EV93 gives orthorhombic Al6PtCo5 [Cmmm] an electronic density of states near the Fermi level (within about 0.4 eV) of 0.433 states/eV per atom, a spin polarisation of the electronic states near the Fermi level of 40.04 % and a largest on-site spin moment of 0.468 μB.

DFT-r2SCAN predicts that monoclinic Zr8N2O [C2/m] has an electronic density of states near the Fermi level (within about 0.4 eV) of 0.564 states/eV per atom.

DFT-r2SCAN gives a Nb_{Hf} center in tetragonal Ti4HfC2N3 [I4mm] (substituted fraction x = 1/5) an electronic density of states near the Fermi level (within about 0.4 eV) of 0.327 states/eV per atom.

TM predicts that a Va_{Ni}^{×} center in tetragonal Al5Ni [I4/mcm] (cell size N_atoms = 48) has an electronic density of states near the Fermi level (within about 0.4 eV) of 0.313 states/eV per atom.